Simulation summary

GaBN2 [P-6m2] by BEEF-vdW (remark: doubtful: it relaxed to a cell whose proportions differ from the given one's by over 8%) -> volume 14.6 Å³/atom
MoRu5 [Cmmm], at 6 gigapascals by PET-MAD-S 1.6 (machine-learned potential) -> volume 13.6 Å³/atom
Ga2SeS [Cm] by r²SCAN+D3(BJ) -> volume 23.2 Å³/atom
Ge3Si3C8 [R3m] by DFT-r2SCAN -> volume 10.5 Å³/atom
GaB3N4 [Imm2], at 8 GPa by rev-vdW-DF2 -> volume 9.1 Å³/atom
Ta4VW [P4mm] by GAM -> volume 17.1 Å³/atom
Cu3Ga [Fm-3m] by DFT-HSE06 -> volume 12.6 Å³/atom
GdY2Ag3In3 [Amm2], +0.5% biaxial strain in the (001) plane by PET-OMat-S (machine-learned potential) -> volume 24.0 Å³/atom
CuAu-ordered InGaSb2 by DFT-r2SCAN -> volume 32.0 Å³/atom
chalcopyrite LiInTe2 [I-42d] by DFT (LDA) -> volume 31.0 Å³/atom
RbCaSbBr6 [P-31m] by AM05 -> volume 39.5 Å³/atom
Ga7P2Bi2Sb3 [R3m], at 4 gigapascals by DFT-PBEsol -> volume 25.2 Å³/atom
Ti4IrAl5 [P4/mmm] by DFT-PBEsol -> volume 15.4 Å³/atom
ilmenite CdSnO3 by DFT-HSE06 -> volume 13.0 Å³/atom
ZrMoWO8 [Cm], uniaxial strain ε = +1.5% along [010] by DFT-PBEsol -> volume 16.6 Å³/atom
AgAuAl2O4 [C2] by r²SCAN+D3(BJ) -> volume 16.0 Å³/atom